Simulation summary

When N2H4 adsorbed on Ru(0001) precovered with hexafluoroacetylacetonate at 1.3 per nm² (1.59 nm² cell, hfac: hexafluoroacetylacetonate) is calculated with optB88-vdW//rev-vdW-DF2 (remark: the same calculation in rev-vdW-DF2 missed its lab check on clean surfaces; the clean surface's cell may differ in width), the change in adsorption energy from the clean surface (positive if weaker) is -0.79 eV.